Simulation summary

HSE06 on r²SCAN geometries run on a-InGaZnO4 at a low density of 5.24 g/cm³, Ga atom (bonded to 4 O; to 5 O without the defect; 2.81 Å from the defect) at interstitial H (charge -1; as H on metal; nearest metals Ga at 1.5 Å, Zn at 2.7 Å, Ga at 2.8 Å, Ga at 3.0 Å and In at 3.0 Å) (remark: such values missed their lab check; a learned potential made the glass; usually not the lowest form at this charge) finished: nuclear quadrupole coupling constant C_Q of ⁷¹Ga = 23.5 MHz